stannite Cu2HgGeS4 [I-42m] by HSE06 → theoretical widest gap near the Fermi level 1.120 eV, theoretical gap between filled and empty levels 1.120 eV; vs measured: Cu2HgGeS4 (high-temperature orthorhombic, Pmn21): band gap = 1.6 eV
La2GaTe [R-3m], (11-20) surface, 8.6 Å film by r2SCAN+SOC → work function 2.49 eV
In₂CAt₂ [P3̄m1] by HSE06+D3(BJ) → theoretical band gap 0.00 eV
Mn₂FeGa(110) slab [Fm3̄m], t_film = 6.1 Å by HSE12 → theoretical band gap 0.00 eV
YSc₂Pd₄Zn [R3̄m] by r2SCAN → formation energy -0.82 eV per atom
AsSeCl [P2₁/m] by rev-vdW-DF2 (remark: without LO-TO splitting) → highest zone-center phonon 265 cm⁻¹
In2AlP2Sb [Cm], Sn substituting for Sb, 1 in 5 by r2SCAN → lattice constant a 7.347 Å, lattice constant b 12.62 Å, lattice constant c 4.198 Å, mean distance from the doped site to its 4 nearest neighbours 2.706 Å, change in volume per atom 0.056 %
GaAl₂PSb₂ [Imm2] by PBEsol → bulk modulus 61 GPa
BeZnS2 [Pmn21], (010) surface, 7.2 Å film by LDA (remark: doubtful: it includes the strain energy of another functional's geometry) → surface energy 0.83 J/m²
1T-hafnium diselenide [P3̄m1], Sb_Hf, 1 of 9 replaced by r2SCAN+D3(BJ) → substitution energy 4.48 eV
RuCo₂GeSi₂ [P4mm] by HISS → magnetic moment 0.33 μB per atom
Y₃Sc₂(112̄0) slab [R3̄m], t_film = 6.8 Å by WC → density of states within about 0.2 eV of the Fermi level 2.204 states/eV per atom